| compound | case | method | remark | result |
|---|---|---|---|---|
| (0001) surface of β-Si3N4 with 6.0 OH and 6.0 NH groups per square nanometre | reaction O-[C4H12NSi]* + MoO2Cl2 → O-MoOCl2(O[C4H12NSi])* at a full inhibitor layer of bis(dimethylamino)dimethylsilane (bound by SiMe2(NMe2)2 + H* → SiC4H12N* + C2H7N; 2.0 per nm²), less one molecule per cell,, 1.50 nm² cell | r2SCAN+rVV10 | not checked against measurements; the slab has a lower form | ETS − E(separated reactants) 1.38 eV; activation barrier relative to the adsorbed state 2.31 eV; final-state energy with products adsorbed, relative to reactants at infinite separation -0.49 eV |
| (benzene)(1,3-cyclohexadiene)ruthenium adsorbed on bare RuAl(110) | coverage 1.00 per nm², intact | rev-vdW-DF2 | partly dissociated, with a bond stretched by over 18%; at best metastable, as a reacted form is lower in r2SCAN+rVV10 | d_min(Ru_ads-Al_surf) 2.37 Å |
| Si at the Σ3 (112)[1-10] symmetric tilt grain boundary in bcc W | one solute atom per 0.74 nm² | DFT (PBEsol) | only its sign in r2SCAN was checked against measurements | Rice-Wang change in work of separation per solute atom, solute at its most stable site on either fracture surface (negative if embrittling) -1.66 eV |
| the gas-phase dissociative electron attachment e⁻ + CF3CF=CH2 → CH2CFCF2⁻ + F | parent molecule: 2,3,3,3-tetrafluoropropene | CCSD(T)//ωB97X-D3(BJ) | not checked against measurements | 0 K thermochemical threshold energy 3.86 eV |
| reaction AlH* → Al* + H* on Al-terminated θ-CuAl2(001) | - | r2SCAN+rVV10//rev-vdW-DF2 | the same calculation in rev-vdW-DF2 missed its lab check | activation energy from the adsorbed reactant 0.55 eV |
| atom of bromine adsorbed on OH- and H-functionalized Si(100)-2×1 (one of each on every dimer, OH groups aligned on the same side of the row) | coverage 0.85 per nm² | r2SCAN+rVV10 | a self-trapped state could be lower; the gap nearly closes, so it's sensitive to the cell and method | adsorption-induced deformation energy of the surface 0.40 eV; adsorbate-surface interaction energy E_int at the adsorbed geometry -1.93 eV; nonlocal dispersion contribution to the adsorption energy -0.19 eV; change in zero-point energy upon adsorption 0.02 eV; largest harmonic wavenumber of the adsorbed species 108 cm⁻¹ |
| interstitial O in the subsurface of Si-terminated PtSi(011) | axes b < a < c, the most weakly bound atom of an adsorbed layer of 10.1 O atoms/nm² (8 per cell), with the others left on the surface, most stable site up to 2.37 Å deep | BEEF-vdW on rescaled rev-vdW-DF2 geometries | the same calculation in rev-vdW-DF2 missed its lab check on pure metals; a host atom moved far off its site; metastable, as a structure with a displaced host atom lies over 1 eV lower; reference state: metastable, as a structure with a displaced host atom lies over 1 eV lower | ΔE relative to on-surface O -0.29 eV |
| isolated Fe atom on a single MoS2 layer | - | transition-state theory on HSE06//r2SCAN+rVV10 with r2SCAN+rVV10's prefactor | the same calculation in r2SCAN+rVV10 missed its lab check on barriers | hop frequency per pathway in the easiest direction at 25 °C 9200 s⁻¹; hop frequency per pathway in the easiest direction at 100 °C 550000 s⁻¹; hop frequency per pathway in the easiest direction at 250 °C 5.9e+07 s⁻¹; hop frequency per pathway in the easiest direction at 400 °C 7.9e+08 s⁻¹ |
| adsorbate-free (0001) surface of the α polymorph of Al2O3 | band of the antisymmetric deformation of CH3 bonded to N (mixed with the antisymmetric deformation of CH3 bonded to Si; 4 modes per cell) at the reacting site after the step SiMe3(NMe2) → SiMe3* + NMe2*, 1.4 nm² cell | DFT (PBEsol) | not checked against measurements; the product may have lower forms; rough, from few k-points | sum of the two in-plane components of the infrared intensity per cell 31 km/mol |
| amorphous InGaZnO4 cooled from the melt at 3 K/ps | O atom (neighbours Zn at 1.97 Å (which has 4 O), In at 2.08 Å (5 O), In at 2.17 Å (6 O)), defect-free, quenched sample 1, 1 eV broadening, energy scale calibrated to ZnO's measured peak | r2SCAN with half a core hole | such values missed their lab check; a learned potential made the glass | O K-edge XANES onset energy at σ = 0.25 Mb 530.78 eV; center of gravity of the O K-edge absorption from 528 to 548 eV 538.37 eV; E_peak (O K-edge XAS, peak 1 of 2) 534.0 eV; O K-edge absorption peak energy (2nd of 2 peaks) 539.1 eV |
| conversion of H2O and Si(OH)3(NHSiF3) to Si(OH)3(NH2) and SiF3(OH) in an aqueous medium | undissociated molecules at 1 mol/L in pure water, no explicit solvent | ωB97M-V/C-PCM//B3LYP-D4 | checked against only a few measurements | reaction free energy at 25 °C -35.0 kJ mol⁻¹ |
| gallium nitride | Nb_{Ga}, charge +2, no free-carrier scattering, 1e20 defects/cm³, 300 K, relaxation-time approximation | PBEsol (partly with r2SCAN force constants) + T-matrix and Boltzmann transport | the same calculation in r2SCAN missed its lab check on dopants that give free carriers; the defect's scattering is probably a little low; from a small supercell, whose images affect the defect strongly | frequency below which phonons carry 50% of the heat 2.4 THz; phonon MFP Λ at κ_cum/κL = 50% 660 nm |